First-principles data

- La2Pt2InPbGe2 (105) surface [Immm, #71]: RPBE adsorption energy of H by RPBE -0.08 eV, adsorption energy of CH3 by RPBE 0.71 eV, adsorption energy of H less that of CH3 by RPBE -0.79 eV
- ScNi4As2 (211) surface [P4_2/mnm, #136]: RPBE adsorption energy of H by RPBE -0.54 eV, adsorption energy of CH3 by RPBE 0.65 eV, adsorption energy of H less that of CH3 by RPBE -1.19 eV
- Zr2GeAs3 (010) surface [Pmc2_1, #26]: RPBE adsorption energy of H by RPBE -0.30 eV
- LaCoGaGe2 (100) surface [I4mm, #107]: RPBE adsorption energy of H by RPBE -0.27 eV
- Ti2CuCd [P4/nmm], (001) surface: RPBE adsorption energy of H by RPBE 0.49 eV, adsorption energy of CH3 by RPBE 1.21 eV, adsorption energy of H less that of CH3 by RPBE -0.72 eV
- Cu7Ga (111) surface [Fm-3m, #225]: RPBE (remark: relaxed again to a volume 8% larger than its try's) adsorption energy of H by RPBE -0.12 eV, adsorption energy of CH3 by RPBE 1.25 eV, adsorption energy of H less that of CH3 by RPBE -1.37 eV
- Mn3RhN antiperovskite (100) surface: RPBE adsorption energy of H by RPBE -0.52 eV, adsorption energy of N by RPBE -0.49 eV, adsorption energy of H less that of N by RPBE -0.03 eV
- V4GaGe3 (001) surface [I4/mcm, #140]: RPBE (remark: relaxed again to a volume 9% larger than its try's) adsorption energy of H by RPBE -0.38 eV, adsorption energy of N by RPBE -1.08 eV, adsorption energy of H less that of N by RPBE 0.71 eV
- Nd2NiSb2 (001) surface [P-4m2, #115]: RPBE adsorption energy of H by RPBE 0.72 eV, adsorption energy of CH3 by RPBE 1.42 eV, adsorption energy of H less that of CH3 by RPBE -0.70 eV
- ZrCu2P2 (01-11) surface [P-3m1, #164]: RPBE adsorption energy of H by RPBE 0.75 eV
- CoNiGa2 [Fm-3m], (210) surface: RPBE adsorption energy of H by RPBE -0.36 eV, adsorption energy of S by RPBE -1.20 eV, adsorption energy of H less that of S by RPBE 0.84 eV
- FeCoAlSi [F-43m], (210) surface: RPBE adsorption energy of H by RPBE -0.40 eV, adsorption energy of S by RPBE -2.25 eV, adsorption energy of H less that of S by RPBE 1.85 eV
- β-tungsten monoboride (111) surface: RPBE adsorption energy of H by RPBE -0.14 eV
- Pd5PbP (001) surface [P4/mmm, #123]: RPBE adsorption energy of H by RPBE -0.24 eV, adsorption energy of S by RPBE -0.72 eV, adsorption energy of H less that of S by RPBE 0.48 eV
- rock-salt HfC [Fm-3m], (100) surface: RPBE adsorption energy of H by RPBE -0.39 eV, adsorption energy of N by RPBE 0.19 eV, adsorption energy of H less that of N by RPBE -0.58 eV
- Ni2Cu5Zn4 [I4/mmm], (001) surface: RPBE (remark: relaxed again to a volume 8% larger than its try's) adsorption energy of H by RPBE 0.08 eV, adsorption energy of CH3 by RPBE 1.01 eV, adsorption energy of H less that of CH3 by RPBE -0.93 eV